First-principles data

orthorhombic Li2MoZn7 in Cmmm by DFT (r2SCAN) -> energy of formation -0.10 eV/atom
rhombohedral ordered K0.5Na0.5OCN in R3m by DFT (r2SCAN) -> density 1.83 g/cm³, cohesive energy 5.09 eV/atom
trigonal MgNb2CN2 in P-3m1 by a learned potential, Reuss's bound at 300 K, on a structure that the potential relaxed and DFT didn't -> Reuss bulk modulus at 300 K by a learned potential 238.1 GPa
tetragonal NaTlBi2 in P4/mmm by PBEsol, at 300 K with vibrations -> volume at 300 K with vibrations by PBEsol 29.75 Å³ per atom
orthorhombic NaInTi2O6 in Pmc21 by DFT (r2SCAN) -> net moment 0.00 μB/atom
Cs6Pd5Se12 in P-1 by hybrid DFT (HSE06) -> theoretical band gap 1.50 eV
trigonal AlSnO3 in P-31m by derived from G0W0 from r²SCAN -> theoretical band gap by G0W0 4.42 eV
monoclinic Ba2As2O7 in C2 by hybrid DFT (HSE06) -> theoretical least direct gap 5.66 eV
monoclinic KPb3SbTe5 in C2/m by r²SCAN+rVV10 -> volume 34.9 Å³/atom
monoclinic YAl2SbSe6 in Pm by r²SCAN+rVV10 -> density 4.43 g/cm³, energy above competing phases 39 meV/atom, cohesive energy 4.16 eV/atom
trigonal Y4ScGe3 in P-31m by DFT (PBE) -> energy of formation -0.84 eV/atom
Sc2Se3 in P-31m by r²SCAN, of the electrons alone, at long wavelengths -> refractive index 2.988, birefringence 0.007
Si(NH2)F3 in C2221, gap: G0W0 by the Bethe-Salpeter equation (on r²SCAN's bands) -> binding energy of the lowest singlet exciton by the Bethe-Salpeter equation 1.208 eV, height of the first bright exciton above the lowest singlet 0.000 meV, separation of the lowest singlet from the first that isn't dark 0.000 meV, total oscillator strength of the first bright exciton 1.33 per nm³, best-polarised oscillator strength of the first bright exciton 4.0 per nm³, height of the lowest singlet exciton above the lowest triplet 169.9 meV
orthorhombic Rb2Au2Cd in Immm by DFT (r2SCAN) -> phonon-limited resistivity at 300 K 18.7 μΩ cm
fluorite-type HgF2 by DFT (r2SCAN) -> net moment 0.00 μB/atom
tetragonal LiSrP in P4/nmm, gap: G0W0, wavelength: 589, thickness: 100 by r²SCAN+rVV10 with independent particles and G0W0's gap, where absorption reaches 1 per μm -> photon energy at which absorption reaches 1 per μm 1.94 eV
monoclinic LiZnI5 in Cm by DFT (r2SCAN) -> net moment 0.00 μB/atom
BaSn4P5 in R-3m by DFT (r2SCAN) -> share of sunlight that a flat surface absorbs 44 %, plasmonic quality −ε1/ε2 at 800 nm 0.17, reflectance at 800 nm 59 %, transmittance of daylight through a film 10 nm thick 21 %, contrast of the reflectance between polarisations at 800 nm 1 points
orthorhombic SbBr3 in Pnma by r²SCAN+D4 -> energy of formation -0.67 eV/atom; vs experimental value: SbBr3 (phase not stated): formation enthalpy -62.1 kcal/mol (298 K)
orthorhombic Zr4PdZn in Cmmm, wavelength: 633, thickness: 10 by DFT (PBE) -> chroma C* 5, share of sunlight that a flat surface absorbs 38 %, transmittance of daylight through a film 10 nm thick 17 %, width of the hyperbolic range of photon energy 0.00 eV, contrast of the reflectance between polarisations at 633 nm 5 points, mean absorption of a small sphere in water from 400 to 700 nm 14.7 μm² per μm³
cubic LiIn3Br6 in Fm-3m by hybrid DFT (HSE06) -> theoretical least direct gap 2.87 eV
orthorhombic LaBC5 in Amm2 by PBEsol, at 300 K with vibrations -> volume at 300 K with vibrations by PBEsol 10.89 Å³ per atom
rhombohedral Rb2BaSnF6 in R3 by DFT (r2SCAN) -> energy above competing phases 97 meV/atom
LiB6C in Amm2 by G0W0 from r²SCAN -> least direct gap by G0W0 from r2SCAN 2.75 eV, excess of the least direct gap over the band gap by G0W0 from r2SCAN 0.40 eV
tetragonal CsTlPo4 in P4/mmm, wavelength: 633, thickness: 10 by PBE, from the optical spectrum -> plasma energy of the free electrons 6.20 eV
tetragonal Y3Mg3RuCl in P4/nmm by r²SCAN+rVV10 -> energy of formation -0.57 eV/atom
tetragonal PdBeP in P4/nmm by a learned potential, on a structure that the potential relaxed and DFT didn't -> volume by a learned potential, on a structure that it relaxed and DFT didn't 13.23 Å³ per atom, formation energy by a learned potential, on a structure that it relaxed and DFT didn't -0.239 eV per atom, energy above rivals by a learned potential, on a structure that it relaxed and DFT didn't 303 meV per atom
Cs4Br9Cl3 in R3m by r²SCAN+rVV10 -> energy of formation -1.19 eV/atom
cubic La4Ga3 in I-43d by DFT (r2SCAN) -> energy of formation -0.54 eV/atom
tetragonal Cs2SbBr4 in I4/mmm by r²SCAN+rVV10 -> width of the clear window above the lowest plasmon 2.05 eV, width of the hyperbolic range of photon energy 2.06 eV, chroma C* 76, lightness L* 75, redness a* 1, yellowness b* 76
RuBP in C2/m by the learned potential PET-MAD, at its own relaxed structure and not DFT's -> volume in a learned potential, at its own relaxed structure 12.87 Å³ per atom, formation energy in a learned potential, at its own relaxed structures -0.167 eV per atom, energy above rivals in a learned potential, at its own relaxed structures 363 meV per atom
Sr2TiSnO6 in P21/c by an independent-particle absorption spectrum (r²SCAN, shifted to G0W0's gap) -> photon energy at which absorption reaches 1 per μm 5.42 eV, birefringence at 230 nm 0.015, refractive index at 230 nm 2.68, theoretical height of the onset of absorption above the band gap 0.14 eV